Computed values

Calculations on a titanium substitutional on zirconium paired with a scandium substitutional on zirconium in m-zirconium oxide (charge 0, spin 1/2, about C1 symmetry, nucleus: Zr with 7 O at 2.06 to 2.26 Å, 2.26 Å from the atom with the most spin) with r2SCAN on HSE06 geometries (remark: a lower, rearranged state exists; the isotropic part lacks core polarization; in a test radical the isotropic part was over 25% off the all-electron value) yield a ⁹¹Zr dipolar hyperfine term T (A∥ = a_iso + 2T) of 0.40 MHz.
Calculations on Rh on Hf's site in HfZrO4 (space group Pc) (polar orthorhombic phase, Hf and Zr in alternate (001) planes, charge +1, spin 1, about C1 symmetry, nucleus: Zr with 7 O at 2.03 to 2.33 Å, 3.4 Å from the atom with the most spin) with PBEsol on HSE06 geometries (remark: hardly checked against measurements for such a metal; the isotropic part lacks core polarization) yield a ⁹¹Zr dipolar hyperfine term T (A∥ = a_iso + 2T) of -0.83 MHz.